Computed values

| compound | symmetry | theory | resistivity ρ at 300 K [μΩ·cm] |
|---|---|---|---|
| ε-dititanium nitride | P42/mnm | r²SCAN | 22.9 |